## the transition state of the gas-phase protolysis Ru(OH)Cl3 + H2O → Ru(OH)2Cl2 + HCl, singlet path
ωB97X-D3(BJ) results
d(Ru–Cl) of the breaking bond: 2.46 Å
Mayer bond order of the scissile ruthenium–chlorine bond: 0.61
d(H–O) of the breaking bond: 1.21 Å
Mayer bond order of the scissile hydrogen–oxygen bond: 0.41
Ru···O separation in the nascent bond: 1.89 Å
Mayer's bond order for the nascent ruthenium-oxygen bond: 0.73